formula, space group, functional, remark, result
thallium bromide (110) (Pm-3m)/BaB2Se6 (001) (Cmce) stack, -, r2SCAN+rVV10, -, work of separation 0.299 J m⁻²; minimum interfacial distance 3.38 angstrom; interfacial dipole energy -0.665 eV
"boron arsenide (110) (F-43m)/barium titanate (100) (P4mm) heterointerface, fit 3", -, r2SCAN+rVV10 with HSE06 band edges, -, hole barrier from BAs into BaTiO3 1.74 eV; electron barrier from BaTiO3 into BAs 0.206 eV
TaNi2 (001) (I4/mmm)/copper vanadium selenide (110) (P-43m) stack, -, r2SCAN+rVV10, -, minimum interfacial distance 2.21 angstrom; interfacial dipole energy 1.16 eV
Ia-3 Gd2O3(110) on Cmcm CaPtO3(110), -, r2SCAN+rVV10, -, work of separation 2.20 J m⁻²; minimum interfacial distance 2.02 angstrom; interfacial dipole energy -2.04 eV
orthorhombic Cs2Au3Bi4, #69, r2SCAN, -, incompressibility 11 GPa
"junction between gallium nitride and AlGaN (37.5% Al), strained to GaN (10−10)", -, HSE06+SOC, -, electron barrier from GaN into Al0.375Ga0.625N 0.364 eV; calculated band gap Eg of GaN 3.22 eV; calculated band gap Eg of Al0.375Ga0.625N 3.82 eV
Hf3Ge (100) (P42/n)/copper (100) (Fm-3m) stack, -, r2SCAN+rVV10, -, work of separation 3.51 J m⁻²; minimum interfacial distance 2.48 angstrom; Φ(Hf3Ge) − Φ(Cu) -0.884 eV
"Nb4AlC3 (0001) (P63/mmc)/Bi2Se3O10 (100) (C2/c) stack, fit 3", -, r2SCAN+rVV10, -, minimum interfacial distance 2.05 angstrom; interfacial dipole energy -1.35 eV
scandium trialuminide (100) (Pm-3m)/PrMg2 (100) (Fd-3m) stack, -, r2SCAN+rVV10, -, work of separation 2.06 J m⁻²; minimum interfacial distance 2.88 angstrom; Φ(ScAl3) − Φ(PrMg2) 1.41 eV
zinc diphosphide (001) (P43212)/magnesium sulfide (100) (Fm-3m) heterointerface, -, r2SCAN+rVV10 with HSE06 band edges, -, hole barrier from ZnP2 into MgS 0.986 eV; electron barrier from MgS into ZnP2 -0.723 eV
nickel germanide (001) (Pnma)/copper indium telluride (110) (I-42d) stack, -, r2SCAN+rVV10, this method failed a lab check: work of separation, work of separation 1.08 J m⁻²
β-AlIn0.5Ga0.5O3/β-AlGaO3 on β-Ga2O3(010), -, a dielectric-dependent hybrid+SOC, -, electron barrier from β-AlIn0.5Ga0.5O3 into β-AlGaO3 1.04 eV; calculated band gap Eg of β-AlIn0.5Ga0.5O3 5.14 eV; calculated band gap Eg of β-AlGaO3 6.12 eV
P6/mmm TaB2(10-11) on Pbam PbZrO3(100), -, r2SCAN+rVV10, this method failed a lab check: work of separation, work of separation 1.00 J m⁻²
silicon (110) covered by tungsten, -, r2SCAN, -, specific interfacial energy 1.28 J m⁻²
sodium iodide (110) (Fm-3m)/KLaO2 (10-14) (R-3m) heterointerface, -, r2SCAN+rVV10 with HSE06 band edges, -, hole barrier from NaI into KLaO2 -0.727 eV; electron barrier from KLaO2 into NaI -1.39 eV
film of lanthanum on hafnium oxide, -, r2SCAN with HSE06 band edges, a learned potential made the glass; doubtful, Schottky barrier height for holes 4.65 eV